First-principles data

VMnGaC (P63mc) by DFT-PBEsol → net magnetic moment 0.44 μB per atom
CoIr2In3 (P-3m1) by DFT (LDA) → net magnetic moment 0.11 μB per atom
IrCo2NiAl4 (#166) by DFT-HSE06 → net magnetic moment 0.28 μB per atom
Cd4La3GdPd8 (#166) by LDA (VWN) → net magnetic moment 0.44 μB per atom
MgCoO2 (#123) by TM (remark: not the ground state) → net magnetic moment 0.58 μB per atom
FePdS2 (#187), at 4 GPa by DFT-r2SCAN → net magnetic moment 0.61 μB per atom
AlB2-type chromium diboride by LAK → net magnetic moment 0.00 μB per atom
FeRhPd2 (#123), spins parallel by DFT-PBEsol → net magnetic moment 1.06 μB per atom
DyAgCu4 (F-43m) by DFT-PBEsol (remark: doubtful: the run may have ended in a false, metastable or unconverged electronic or spin state) → net magnetic moment 0.80 μB per atom [lab value: saturation moment per atom 1.47 μB (AuBe5 type, polycrystal, 4.2 K, extrapolated to infinite field, Faraday magnetization)]
Fe2As2O7 (#14) by DFT-PBEsol → net magnetic moment 0.73 μB per atom
FeCo8 (#139), +2% uniaxial strain along [110], other dimensions held by DFT-PBEsol → net magnetic moment 1.72 μB per atom
C10H22MnN4O16P4 (#2) by rVV10 → net magnetic moment 0.09 μB per atom